Simulation summary

γ-P3N5; r2SCAN meta-GGA; computed bandgap energy 2.84 eV; vs expt.: P3N5 (amorphous): optical gap 5.1 eV (film, approximate value)
Lu2H2TeSe in P3m1, start: r²SCAN; GW (G0W0@r²SCAN); computed bandgap energy 2.60 eV
KBO2 in R-3c; HSE06 hybrid DFT; computed bandgap energy 5.98 eV
NaLi5F6 in C2/m; HSE06 hybrid DFT; computed bandgap energy 10.59 eV